Calculated properties

formula, case, method, remark, result
"gallium zinc oxide (amorphous, 1 Ga per 1 Zn)", "O atom (bonded to 2 Ga and 2 Zn; 3.89 Å from the defect) at interstitial H (charge -1; as a hydroxyl; nearest metals Zn at 2.4 Å, Zn at 2.5 Å, Ga at 2.6 Å, Ga at 2.7 Å and Zn at 2.7 Å)", r2SCAN meta-GGA, such values missed their lab check; a learned potential made the glass; metals trap two of the electrons; includes a lasting rearrangement of the glass, ¹⁷O quadrupole coupling C_Q (eQV_zz/h) 2.41 MHz; EFG asymmetry parameter η 0.64
"gallium zinc oxide (amorphous, 1 Ga per 5 Zn)", "O atom (bonded to 4 Zn; 3.72 Å from the defect) at interstitial H (charge -1; as a hydroxyl; nearest metals Zn at 2.5 Å, Zn at 2.5 Å, Zn at 2.8 Å, Zn at 2.9 Å and Ga at 3.0 Å)", LAK on r2SCAN geometries, "such values missed their lab check; a learned potential made the glass; metals trap two of the electrons, and in HSE06 such forms are almost never as stable as charge +1; includes a lasting rearrangement of the glass", ¹⁷O quadrupole coupling C_Q (eQV_zz/h) -1.14 MHz